Simulation summary

Formula; Symmetry; Theory; Result
CuCmO2; R-3m, no. 166; r2SCAN; magnitude of the Cm spin magnetic moment with spin-orbit coupling 6.22 μB
HfZrAu4; P4/mmm, no. 123; r2SCAN; "Zr-site μ_spin magnitude (incl. SOC) 0.23 μB; total spin magnetic moment with spin-orbit coupling 0.41 μB per formula unit"